Relaxed structures from a DFT study of these cases:
- the reaction In* + F* + NH3(g) → In(NH2)* + HF(g) at a top In atom (originally bonded to 3 O and 3 F) on fluorinated bixbyite In2O3(111), with 3.4 F per nm²
- the reaction In(NH2)* + 2 F* → In vacancy + InF2(NH2)(g) at a top In atom (originally bonded to 3 O and 3 F) on fluorinated bixbyite In2O3(111), with 3.4 F per nm²
- the reaction In* + 3 F* → In vacancy + InF3(g) at a top In atom (originally bonded to 3 O and 3 F) on fluorinated bixbyite In2O3(111), with 3.4 F per nm²
- the reaction In* + 3 F* + NH3(g) → In vacancy + InF2(NH2)(g) + HF(g) at a top In atom (originally bonded to 3 O and 3 F) on fluorinated bixbyite In2O3(111), with 3.4 F per nm²
- a top In atom (originally bonded to 3 O and 3 F) carrying 1 NH2 (the surface has 1 F fewer) on fluorinated bixbyite In2O3(111), with 3.4 F per nm²

They can include metastable forms and reference structures, such as a clean host or a free molecule. Learned potentials proposed many of the starting structures, and made any amorphous part.

A slab (11 F, 2 H, 48 In, 1 N and 66 O atoms), relaxed in r2SCAN+rVV10 with the first 43 atoms held:
128
Lattice="14.3236 0 0 -7.1618 12.4046 0 0 0 27.5" pbc="T T F"
F 4.151 0.143 6.001
F 12.12 3.526 6
F 5.206 8.733 6
F -0.077 6.39 6.285
F 1.662 9.144 6.285
F -1.592 9.274 6.285
O 3.451 6.006 6.653
O -3.689 6.41 6.653
O 0.23 12.391 6.653
O 8.844 3.03 6.839
O 5.36 3.228 6.839
O 7.274 6.145 6.839
O 10.521 0.148 6.889
O 2.026 3.216 6.889
O 8.93 9.039 6.889
In -1.907 5.341 7.19
In 3.485 8.084 7.189
In -1.586 11.382 7.19
In 3.672 1.929 7.34
In 7.034 1.99 7.258
In 10.812 2.217 7.339
In 9.079 5.097 7.258
In 5.366 5.315 7.258
In 6.993 8.256 7.339
In -0.003 8.269 7.433
In 1.715 5.209 7.535
In -3.512 8.311 7.535
In 1.789 11.287 7.535
In 0.351 2.24 7.654
In -5.401 10.977 7.653
In 5.042 11.591 7.654
O 1.878 0.639 7.798
O 12.827 1.309 7.797
O 6.772 10.455 7.797
O -0.246 4.362 8.107
O 3.502 10.012 8.106
O -3.265 10.432 8.107
O 5.278 0.785 8.201
O 11.001 4.179 8.202
O 5.2 7.438 8.201
O -1.668 7.31 8.318
O 1.661 7.307 8.317
O -0.001 10.191 8.318
O 7.319 2.23 9.333
O 5.448 4.933 9.326
O 8.714 5.205 9.331
O 10.553 1.845 9.535
O 3.472 2.328 9.541
O 7.447 8.217 9.54
O 1.941 4.88 9.702
O -3.913 8.291 9.706
O 1.972 11.644 9.712
O 0.298 2.029 9.831
O -5.567 11.136 9.841
O 5.261 11.645 9.835
In 2.043 0.866 10.179
In 5.42 1.274 10.213
In 12.541 1.359 10.158
In 10.492 4.051 10.207
In 5.569 7.029 10.19
In 6.879 10.189 10.154
In 0.003 4.151 10.303
In -3.582 10.334 10.311
In 3.575 10.355 10.32
In 7.161 4.117 10.367
In 8.771 1.2 10.489
In 3.819 4.202 10.463
In 1.792 6.926 10.47
In 8.899 6.98 10.464
In -2.065 7.401 10.469
In 0.277 10.488 10.474
O -0.29 6.269 10.777
O 1.912 9.032 10.799
O -1.603 9.541 10.784
O -1.926 3.423 10.909
O 5.168 9.011 10.872
O -3.273 12.376 10.944
O 6.887 0.047 11.139
O 10.832 5.938 11.126
O 3.767 6.411 11.134
O 5.594 3.034 11.377
O 8.886 3.315 11.385
O 6.994 6.019 11.382
O 1.616 0.925 12.339
O 12.657 0.997 12.268
O 7.101 10.466 12.335
O 9.166 0.809 12.487
O 0.262 3.954 12.488
O 3.32 4.052 12.461
O 9.012 7.477 12.466
O -3.894 10.201 12.504
O 3.7 10.628 12.572
O 1.488 6.972 12.822
O -1.88 7.635 12.818
O 0.384 10.201 12.826
In -0.353 6.041 12.961
In 2.119 9.081 12.983
In 5.359 9.241 12.99
In -1.765 9.694 12.968
In -1.709 3.079 13.074
In -3.685 12.331 13.113
In 7.099 12.402 13.248
In 7.344 0.001 13.335
In 3.485 6.01 13.325
In 10.643 6.35 13.322
In 1.877 2.911 13.439
In 8.734 9.292 13.442
In 10.866 0.191 13.534
In 8.967 2.957 13.467
In 5.235 3.139 13.457
In 7.278 6.249 13.464
O -2.018 5.071 13.744
O -1.78 11.622 13.745
O 3.783 8.08 13.764
O 7.061 2.108 13.866
O 8.964 5.053 13.882
O 5.457 5.21 13.874
O 3.656 1.828 14.004
O 10.89 2.317 14.011
O 6.909 8.272 14.018
F -5.525 11.352 14.348
F 0.056 2.011 14.356
F 2.176 4.745 14.642
F -4.154 8.136 14.645
F 1.893 11.904 14.677
N 5.496 12.041 14.744
H 5.475 11.171 15.271
H 12.782 0.359 15.452

A slab (11 F, 2 H, 48 In, 1 N and 66 O atoms), relaxed in r2SCAN+rVV10 with the first 43 atoms held:
128
Lattice="14.3236 0 0 -7.1618 12.4046 0 0 0 27.5" pbc="T T F"
F 4.151 0.143 6.001
F 12.12 3.526 6
F 5.206 8.733 6
F -0.077 6.39 6.285
F 1.662 9.144 6.285
F -1.592 9.274 6.285
O 3.451 6.006 6.653
O -3.689 6.41 6.653
O 0.23 12.391 6.653
O 8.844 3.03 6.839
O 5.36 3.228 6.839
O 7.274 6.145 6.839
O 10.521 0.148 6.889
O 2.026 3.216 6.889
O 8.93 9.039 6.889
In -1.907 5.341 7.19
In 3.485 8.084 7.189
In -1.586 11.382 7.19
In 3.672 1.929 7.34
In 7.034 1.99 7.258
In 10.812 2.217 7.339
In 9.079 5.097 7.258
In 5.366 5.315 7.258
In 6.993 8.256 7.339
In -0.003 8.269 7.433
In 1.715 5.209 7.535
In -3.512 8.311 7.535
In 1.789 11.287 7.535
In 0.351 2.24 7.654
In -5.401 10.977 7.653
In 5.042 11.591 7.654
O 1.878 0.639 7.798
O 12.827 1.309 7.797
O 6.772 10.455 7.797
O -0.246 4.362 8.107
O 3.502 10.012 8.106
O -3.265 10.432 8.107
O 5.278 0.785 8.201
O 11.001 4.179 8.202
O 5.2 7.438 8.201
O -1.668 7.31 8.318
O 1.661 7.307 8.317
O -0.001 10.191 8.318
O 7.315 2.24 9.328
O 5.468 4.963 9.335
O 8.728 5.21 9.334
O 10.559 1.824 9.539
O 3.488 2.352 9.528
O 7.461 8.22 9.57
O 1.936 4.885 9.706
O -3.921 8.281 9.724
O 1.961 11.637 9.7
O 0.285 2.035 9.813
O -5.569 11.149 9.829
O 5.256 11.649 9.833
In 2.057 0.889 10.168
In 5.403 1.279 10.22
In 12.558 1.336 10.172
In 10.493 3.996 10.191
In 5.587 7.076 10.214
In 6.881 10.203 10.159
In -0.008 4.144 10.304
In 3.563 10.331 10.3
In -3.592 10.352 10.317
In 7.171 4.127 10.362
In 8.749 1.187 10.461
In 3.833 4.228 10.451
In 1.786 6.925 10.471
In 8.911 6.972 10.509
In -2.064 7.405 10.459
In 0.259 10.478 10.471
O -0.312 6.263 10.787
O 1.88 9.027 10.782
O -1.617 9.517 10.796
O 5.187 9.057 10.921
O -1.93 3.37 10.951
O -3.28 12.386 10.972
O 6.87 0.035 11.118
O 10.863 5.888 11.076
O 3.778 6.451 11.119
O 5.609 3.046 11.376
O 8.889 3.312 11.386
O 7.05 6.042 11.385
O 1.622 1.082 12.249
O 12.7 0.914 12.328
O 7.177 10.508 12.323
O 3.349 4.122 12.445
O 9.116 0.814 12.463
O 0.271 3.972 12.473
O -3.94 10.188 12.47
O 3.592 10.653 12.487
O 9.159 7.384 12.605
O 1.484 6.982 12.8
O 0.334 10.187 12.823
O -1.936 7.593 12.889
In -0.339 6.033 12.97
In 2.078 9.091 12.975
In -1.828 9.682 12.973
In -1.653 2.999 13.11
In 5.316 9.408 13.087
In 10.692 6.085 13.208
In -3.731 12.358 13.188
In 0.053 0.022 13.265
In 3.513 6.069 13.318
In 8.653 9.259 13.324
In 0.142 12.381 13.316
In 10.844 0.153 13.441
In 1.909 2.969 13.394
In 8.955 2.87 13.458
In 5.242 3.157 13.458
In 7.285 6.208 13.478
O -1.809 11.616 13.736
O -1.965 4.985 13.778
O 3.753 8.141 13.766
O 6.848 8.221 13.849
O 7.042 2.074 13.875
O 8.969 4.96 13.888
O 5.468 5.216 13.888
O 3.664 1.907 14.019
O 10.904 2.223 13.993
F 0.011 2.044 14.349
F 5.428 11.436 14.329
F 2.162 4.805 14.608
F 1.943 11.873 14.623
N -5.44 11.963 14.603
F -4.745 9.257 15.107
H -5.343 11.1 15.146
H 1.756 0.308 15.291

A slab (11 F, 2 H, 48 In, 1 N and 66 O atoms), relaxed in r2SCAN+rVV10 with the first 43 atoms held:
128
Lattice="14.3236 0 0 -7.1618 12.4046 0 0 0 27.5" pbc="T T F"
F 4.151 0.143 6.001
F 12.12 3.526 6
F 5.206 8.733 6
F -0.077 6.39 6.285
F 1.662 9.144 6.285
F -1.592 9.274 6.285
O 3.451 6.006 6.653
O -3.689 6.41 6.653
O 0.23 12.391 6.653
O 8.844 3.03 6.839
O 5.36 3.228 6.839
O 7.274 6.145 6.839
O 10.521 0.148 6.889
O 2.026 3.216 6.889
O 8.93 9.039 6.889
In -1.907 5.341 7.19
In 3.485 8.084 7.189
In -1.586 11.382 7.19
In 3.672 1.929 7.34
In 7.034 1.99 7.258
In 10.812 2.217 7.339
In 9.079 5.097 7.258
In 5.366 5.315 7.258
In 6.993 8.256 7.339
In -0.003 8.269 7.433
In 1.715 5.209 7.535
In -3.512 8.311 7.535
In 1.789 11.287 7.535
In 0.351 2.24 7.654
In -5.401 10.977 7.653
In 5.042 11.591 7.654
O 1.878 0.639 7.798
O 12.827 1.309 7.797
O 6.772 10.455 7.797
O -0.246 4.362 8.107
O 3.502 10.012 8.106
O -3.265 10.432 8.107
O 5.278 0.785 8.201
O 11.001 4.179 8.202
O 5.2 7.438 8.201
O -1.668 7.31 8.318
O 1.661 7.307 8.317
O -0.001 10.191 8.318
O 7.31 2.234 9.33
O 5.446 4.945 9.325
O 8.713 5.181 9.322
O 10.565 1.835 9.543
O 3.484 2.336 9.534
O 7.449 8.219 9.541
O 1.936 4.878 9.704
O -3.917 8.294 9.712
O 1.97 11.643 9.703
O 0.287 2.032 9.82
O -5.563 11.143 9.836
O 5.267 11.647 9.838
In 2.055 0.882 10.171
In 5.404 1.269 10.22
In 12.555 1.341 10.176
In 10.505 4.026 10.21
In 5.565 7.07 10.21
In 6.888 10.194 10.164
In -0.006 4.146 10.306
In -3.587 10.348 10.317
In 3.576 10.336 10.308
In 7.151 4.115 10.365
In 8.902 6.952 10.42
In 8.758 1.199 10.463
In 3.824 4.218 10.453
In 1.782 6.927 10.468
In -2.065 7.403 10.467
In 0.27 10.487 10.47
O -0.296 6.266 10.78
O 1.892 9.031 10.784
O -1.619 9.543 10.794
O 5.202 9.053 10.943
O -1.923 3.375 10.952
O -3.279 12.37 10.981
O 6.876 0.04 11.125
O 10.863 5.912 11.104
O 3.761 6.446 11.12
O 5.594 3.03 11.381
O 8.885 3.322 11.38
O 6.981 6.012 11.369
O 12.695 0.931 12.335
O 1.637 1.061 12.267
O 7.213 10.485 12.337
O 9.031 7.37 12.427
O 9.125 0.836 12.465
O 0.264 3.979 12.486
O 3.344 4.113 12.451
O -3.933 10.197 12.535
O 3.618 10.663 12.498
O 1.489 6.992 12.82
O -1.89 7.629 12.827
O 0.365 10.207 12.826
In -0.349 6.048 12.965
In 2.108 9.097 12.972
In -1.781 9.697 12.973
In -1.677 3.051 13.119
In 5.363 9.416 13.11
In -3.719 12.365 13.187
In 0.044 0.019 13.25
In 7.322 0.003 13.318
In 3.508 6.069 13.316
In 10.657 6.292 13.308
In 8.729 9.181 13.309
In 10.849 0.174 13.439
In 1.899 2.972 13.407
In 7.279 6.225 13.449
In 8.965 2.928 13.458
In 5.239 3.166 13.462
O -1.794 11.627 13.747
O -2.005 5.05 13.759
O 3.795 8.144 13.755
O 7.052 2.104 13.874
O 8.968 5.018 13.888
O 5.462 5.233 13.89
O 3.658 1.901 14.035
O 10.902 2.245 14.001
O 6.927 8.267 13.968
F 0.017 2.04 14.347
F 5.454 11.438 14.337
F 2.175 4.798 14.623
F -4.199 8.114 14.618
N -5.462 11.932 14.623
F 1.958 11.898 14.633
H -5.499 11.126 15.246
H 1.762 0.31 15.275

A molecule (2 F, 2 H, 1 In and 1 N atoms), relaxed in r2SCAN+rVV10:
6
pbc="F F F"
In 0.162 0.76 0.038
F 0.181 1.808 1.669
F 0.613 1.867 -1.49
N -0.508 -1.13 -0.091
H -0.115 -1.635 -0.875
H -0.333 -1.67 0.748
